First-principles data

r2SCAN gives TaMo₄CN₄ (P3m1, No. 156) (remark: doubtful: it includes the strain energy of another functional's geometry) a heat of formation of -0.59 eV per atom.
HSE06 predicts that Ni2PtAuBi6 (Pm) has a heat of formation of -0.10 eV per atom.
PBEsol predicts that PtCu₄ (I4/m, No. 87) has a heat of formation of -0.09 eV per atom.
r2SCAN+SOC gives CdAlSbS (R3m) (remark: doubtful: it includes the strain energy of another functional's geometry) a heat of formation of -0.59 eV per atom.
PET-OMAD-S (machine-learned potential) predicts that HfTiAg₂ (P4mm, No. 99) has a heat of formation of -0.11 eV per atom.
r2SCAN+rVV10 gives ZrTi2Sn2S10 (C2/m) (remark: doubtful: it includes the strain energy of another functional's geometry) a heat of formation of -1.18 eV per atom.
PET-MAD-S 1.6 (machine-learned potential) predicts that Ag₂Al₂S₃Te (C2, No. 5) has a heat of formation of -0.79 eV per atom.
PBEsol gives Ti₆CuSe₂ (P6̄2m, No. 189) a heat of formation of -0.64 eV per atom.